First-principles data

Within r²SCAN, RbAu(IO3)4 in C2 (temperature: 600 K) is found to have a lattice thermal conductivity of 0.67 W m-1 K-1, a κ_lat without phonon-isotope scattering of 0.67 W m-1 K-1, a phonon thermal conductivity for a grain size of 100 nm of 0.64 W m-1 K-1, a lattice thermal diffusivity of 0.29 mm²/s, a volumetric heat capacity at constant volume of 2.30 MJ/(m³ K) and a heat-capacity-weighted phonon–phonon linewidth in per cent of frequency of 7.8.
Within r2SCAN+U, MgInCrO4 in P4_122 (temperature: 300 K) is found to have a lattice thermal conductivity along the a axis of 24 W m-1 K-1, a lattice thermal conductivity along [010] of 24 W m-1 K-1 and a LTC along the c-axis of 26 W m-1 K-1.
Li2S in Pnma (at 300 K) was studied in r²SCAN, where its lattice thermal conductivity along the a axis equals 1.9 W m-1 K-1, its lattice thermal conductivity along [010] equals 2.0 W m-1 K-1 and its LTC along the c-axis equals 1.8 W m-1 K-1.
Within r2SCAN+U, Rb2CrF5 in Pnma (temperature: 300 K) is found to have a lattice thermal conductivity of 0.93 W m-1 K-1, a κ_lat without phonon-isotope scattering of 0.93 W m-1 K-1, a phonon thermal conductivity for a grain size of 100 nm of 0.86 W m-1 K-1, a lattice thermal diffusivity of 0.41 mm²/s, a volumetric heat capacity at constant volume of 2.24 MJ/(m³ K) and a heat-capacity-weighted phonon–phonon linewidth in per cent of frequency of 5.0.
NiMnO2F2 in P2/c (at 300 K) was studied in r2SCAN+U, where its lattice thermal conductivity along the a axis equals 13 W m-1 K-1, its lattice thermal conductivity along [010] equals 14 W m-1 K-1 and its LTC along the c-axis equals 19 W m-1 K-1.
Mg2Sn2AsP3 in C2 (temperature: 300 K) was studied in r2SCAN+rVV10, where its lattice thermal conductivity along the a axis equals 16 W m-1 K-1, its lattice thermal conductivity along [010] equals 13 W m-1 K-1 and its LTC along the c-axis equals 14 W m-1 K-1.
Within r²SCAN, langasite-type Ca3Al3NbSi2O14 (temperature: 300 K) is found to have a lattice thermal conductivity of 1.8 W m-1 K-1, a κ_lat without phonon-isotope scattering of 1.8 W m-1 K-1, a phonon thermal conductivity for a grain size of 100 nm of 1.8 W m-1 K-1, a lattice thermal diffusivity of 0.76 mm²/s, a volumetric heat capacity at constant volume of 2.40 MJ/(m³ K) and a heat-capacity-weighted phonon–phonon linewidth in per cent of frequency of 3.9.
orthorhombic-I HfO2 (temperature: 300 K) was studied in r²SCAN, where its lattice thermal conductivity along the a axis equals 16 W m-1 K-1, its lattice thermal conductivity along [010] equals 13 W m-1 K-1 and its LTC along the c-axis equals 15 W m-1 K-1. Experiment gives HfO2 (phase not stated) a thermal conductivity of 1.73 W/(m K) (ceramic, density 9.0 g/cm3) and a thermal conductivity of 1.14 W/(m K) (298 to 698 K).
Within r²SCAN, SrGe2O5 in P-1 (temperature: 300 K) is found to have a lattice thermal conductivity of 4.8 W m-1 K-1, a κ_lat without phonon-isotope scattering of 4.9 W m-1 K-1, a phonon thermal conductivity for a grain size of 100 nm of 3.6 W m-1 K-1, a lattice thermal diffusivity of 1.9 mm²/s, a volumetric heat capacity at constant volume of 2.56 MJ/(m³ K) and a heat-capacity-weighted phonon–phonon linewidth in per cent of frequency of 2.2.
Within r²SCAN, ZnGaAlO4 in Imma (temperature: 600 K) is found to have a lattice thermal conductivity along the a axis of 11 W m-1 K-1, a lattice thermal conductivity along [010] of 11 W m-1 K-1 and a LTC along the c-axis of 10 W m-1 K-1.
Within r2SCAN+rVV10, Ag2CdSnTe3S in Cm (at 300 K) is found to have a lattice thermal conductivity along the a axis of 0.80 W m-1 K-1, a lattice thermal conductivity along [010] of 0.71 W m-1 K-1 and a LTC along the c-axis of 0.68 W m-1 K-1.
Ba4CaTe5 in R-3m (temperature: 600 K) was studied in r2SCAN+rVV10, where its lattice thermal conductivity equals 1.8 W m-1 K-1, its κ_lat without phonon-isotope scattering equals 1.8 W m-1 K-1, its phonon thermal conductivity for a grain size of 100 nm equals 1.5 W m-1 K-1, its lattice thermal diffusivity equals 1.8 mm²/s, its volumetric heat capacity at constant volume equals 1.01 MJ/(m³ K) and its heat-capacity-weighted phonon–phonon linewidth in per cent of frequency equals 3.2.
La2N2S in C2/c (at 300 K) was studied in r²SCAN, where its lattice thermal conductivity along the a axis equals 3.1 W m-1 K-1, its lattice thermal conductivity along [010] equals 3.4 W m-1 K-1 and its LTC along the c-axis equals 3.5 W m-1 K-1.
Within r2SCAN+rVV10, CdSnSbAs in Cc (at 600 K) is found to have a lattice thermal conductivity along the a axis of 2.2 W m-1 K-1, a lattice thermal conductivity along [010] of 2.0 W m-1 K-1 and a LTC along the c-axis of 2.2 W m-1 K-1.
Cu2Ga2Te3S in C2 (temperature: 600 K) was studied in r2SCAN+rVV10, where its lattice thermal conductivity along the a axis equals 3.6 W m-1 K-1, its lattice thermal conductivity along [010] equals 3.6 W m-1 K-1 and its LTC along the c-axis equals 3.5 W m-1 K-1.
Within r2SCAN+U+rVV10, MoI3 in P6_3/mcm (temperature: 300 K) is found to have a lattice thermal conductivity of 2.7 W m-1 K-1, a κ_lat without phonon-isotope scattering of 2.8 W m-1 K-1, a phonon thermal conductivity for a grain size of 100 nm of 2.0 W m-1 K-1, a lattice thermal diffusivity of 2.5 mm²/s, a volumetric heat capacity at constant volume of 1.07 MJ/(m³ K) and a heat-capacity-weighted phonon–phonon linewidth in per cent of frequency of 1.2.
OsSb2 in Pnnm (temperature: 600 K) was studied in r²SCAN, where its lattice thermal conductivity equals 12 W m-1 K-1, its κ_lat without phonon-isotope scattering equals 12 W m-1 K-1, its phonon thermal conductivity for a grain size of 100 nm equals 8.0 W m-1 K-1, its lattice thermal diffusivity equals 6.4 mm²/s, its volumetric heat capacity at constant volume equals 1.89 MJ/(m³ K) and its heat-capacity-weighted phonon–phonon linewidth in per cent of frequency equals 0.58.
AlPSe in C2/m (at 300 K) was studied in r2SCAN+rVV10, where its lattice thermal conductivity along the a axis equals 2.5 W m-1 K-1, its lattice thermal conductivity along [010] equals 26 W m-1 K-1 and its LTC along the c-axis equals 7.5 W m-1 K-1.
Within r2SCAN+rVV10, CrTeSe4 in P2/m (temperature: 300 K) (remark: metallic, and in good metals electrons carry most of the heat; the lattice part leaves out scattering by electrons, so may be too high) is found to have a lattice thermal conductivity along the a axis of 1.5 W m-1 K-1, a lattice thermal conductivity along [010] of 13 W m-1 K-1 and a LTC along the c-axis of 10 W m-1 K-1.
ZnInGaSe2S2 in C2 (temperature: 600 K) was studied in r²SCAN, where its lattice thermal conductivity equals 3.7 W m-1 K-1, its κ_lat without phonon-isotope scattering equals 3.7 W m-1 K-1, its phonon thermal conductivity for a grain size of 100 nm equals 2.2 W m-1 K-1, its lattice thermal diffusivity equals 2.2 mm²/s, its volumetric heat capacity at constant volume equals 1.66 MJ/(m³ K) and its heat-capacity-weighted phonon–phonon linewidth in per cent of frequency equals 3.0.
Within r2SCAN+U, MnTi2SbO8 in Cmmm (temperature: 600 K) is found to have a lattice thermal conductivity along the a axis of 4.8 W m-1 K-1, a lattice thermal conductivity along [010] of 4.3 W m-1 K-1 and a LTC along the c-axis of 6.2 W m-1 K-1.
Within r²SCAN, HfTi3O8 in P-1 (temperature: 300 K) is found to have a lattice thermal conductivity of 3.8 W m-1 K-1, a κ_lat without phonon-isotope scattering of 3.8 W m-1 K-1, a phonon thermal conductivity for a grain size of 100 nm of 3.3 W m-1 K-1, a lattice thermal diffusivity of 1.3 mm²/s, a volumetric heat capacity at constant volume of 2.96 MJ/(m³ K) and a heat-capacity-weighted phonon–phonon linewidth in per cent of frequency of 3.0.
CaLaCoNbO6 in Pc (temperature: 300 K) was studied in r2SCAN+U, where its lattice thermal conductivity along the a axis equals 3.1 W m-1 K-1, its lattice thermal conductivity along [010] equals 2.6 W m-1 K-1 and its LTC along the c-axis equals 3.0 W m-1 K-1.
PtSnSe4 in P2/m (temperature: 300 K) was studied in r2SCAN+rVV10, where its lattice thermal conductivity along the a axis equals 18 W m-1 K-1, its lattice thermal conductivity along [010] equals 21 W m-1 K-1 and its LTC along the c-axis equals 1.4 W m-1 K-1.
Within r²SCAN, ScAlWO6 in P-31c (temperature: 600 K) is found to have a lattice thermal conductivity along the a axis of 3.4 W m-1 K-1, a lattice thermal conductivity along [010] of 3.4 W m-1 K-1 and a LTC along the c-axis of 3.0 W m-1 K-1.
Sc4Zr3O12 in P-1 (at 300 K) was studied in r²SCAN, where its lattice thermal conductivity along the a axis equals 3.3 W m-1 K-1, its lattice thermal conductivity along [010] equals 3.8 W m-1 K-1 and its LTC along the c-axis equals 3.4 W m-1 K-1.
Within r²SCAN, Ca4SiN4 in P21/c (at 300 K) is found to have a lattice thermal conductivity of 3.5 W m-1 K-1, a κ_lat without phonon-isotope scattering of 3.5 W m-1 K-1, a phonon thermal conductivity for a grain size of 100 nm of 2.6 W m-1 K-1, a lattice thermal diffusivity of 1.6 mm²/s, a volumetric heat capacity at constant volume of 2.14 MJ/(m³ K) and a heat-capacity-weighted phonon–phonon linewidth in per cent of frequency of 1.8.
Ca3V2O3S4 in P63 (at 300 K) was studied in r²SCAN, where its lattice thermal conductivity along the a axis equals 1.2 W m-1 K-1, its lattice thermal conductivity along [010] equals 1.2 W m-1 K-1 and its LTC along the c-axis equals 2.1 W m-1 K-1.
Cd4OS3 in Pmn2_1 (temperature: 300 K) was studied in r²SCAN, where its lattice thermal conductivity equals 5.3 W m-1 K-1, its κ_lat without phonon-isotope scattering equals 5.4 W m-1 K-1, its phonon thermal conductivity for a grain size of 100 nm equals 2.9 W m-1 K-1, its lattice thermal diffusivity equals 3.2 mm²/s, its volumetric heat capacity at constant volume equals 1.66 MJ/(m³ K) and its heat-capacity-weighted phonon–phonon linewidth in per cent of frequency equals 1.1.
Within r2SCAN+rVV10, Sn2WO5 in P21/c (at 600 K) is found to have a lattice thermal conductivity along the a axis of 0.96 W m-1 K-1, a lattice thermal conductivity along [010] of 0.50 W m-1 K-1 and a LTC along the c-axis of 1.2 W m-1 K-1.
Within r²SCAN, PbO2 in Pnma (temperature: 300 K) is found to have a lattice thermal conductivity along the a axis of 3.9 W m-1 K-1, a lattice thermal conductivity along [010] of 6.5 W m-1 K-1 and a LTC along the c-axis of 5.6 W m-1 K-1.
Within r2SCAN+U, CoGaTeO6 in P42nm (at 600 K) is found to have a lattice thermal conductivity along the a axis of 12 W m-1 K-1, a lattice thermal conductivity along [010] of 12 W m-1 K-1 and a LTC along the c-axis of 15 W m-1 K-1.